Computed values

monoclinic Pb4S3O [No. 6] | rVV10 (remark: doubtful: the cell and its end members may not have kept one structure) | alloy formation enthalpy from the Pbcm parent compounds PbO and PbS: 98.65 meV per atom